Computed values

r2SCAN+rVV10 run on C35H24N2O14Rh2 (P-1) finished: electron mass parallel to the a-axis = 0.85 m_0, electron effective mass along a direction 24° from [1−1−1] = 36 m_0
r2SCAN+rVV10 run on BaAg2SnSe4 (Ama2) finished: electron mass parallel to the c-axis = 0.13 m_0, electron mass parallel to the a-axis = 0.25 m_0, electron m* (∥ b) = 0.31 m_0
r2SCAN+rVV10 run on Pb2IBrF2 (P4mm) finished: ab-plane effective electron mass = 0.38 m_0, electron mass parallel to the c-axis = 0.42 m_0
r2SCAN+rVV10 run on BaAg2HfS4 (I222) finished: electron mass parallel to the a-axis = 0.62 m_0, electron mass parallel to the c-axis = 0.74 m_0, electron m* (∥ b) = 1.1 m_0
r2SCAN meta-GGA run on Sr2MgMoO6 (C2/m) finished: electron m* (∥ b) = 1.1 m_0, me* (2° from [001]) = 1.1 m_0, me* (2° from a*) = 2.1 m_0
r2SCAN meta-GGA run on MgZn2O3 (Imm2) finished: electron mass parallel to the a-axis = 0.27 m_0, electron mass parallel to the c-axis = 0.28 m_0, electron m* (∥ b) = 0.28 m_0
r2SCAN+U run on Zn4Mn5Te3O18 (C2/c) finished: electron m* (∥ b) = 0.32 m_0, me* (16° from [001]) = 0.34 m_0, me* (16° from a*) = 0.35 m_0
r2SCAN meta-GGA run on RbV2AsO8 (P-3) finished: ab-plane effective electron mass = 2.4 m_0, electron mass parallel to the c-axis = 16 m_0
r2SCAN meta-GGA run on Na2ZnSe2 (Ibam) finished: electron mass parallel to the c-axis = 0.21 m_0, electron mass parallel to the a-axis = 0.22 m_0, electron m* (∥ b) = 0.23 m_0
r2SCAN+rVV10 run on C11H17CoNO7S2 (C2/c) finished: electron m* (∥ b) = 43 m_0
r2SCAN+rVV10 run on C15H12AuNO2 (P-1) finished: electron effective mass along a direction 9° from [110] = 0.97 m_0, electron effective mass along a direction 17° from [1−10] = 1.5 m_0, effective electron mass at 3° to the ab-plane normal = 13 m_0
r2SCAN+U+rVV10 run on (NH4)2MoF6 (P-3m1) finished: ab-plane effective electron mass = 18 m_0, electron mass parallel to the c-axis = 5.9 m_0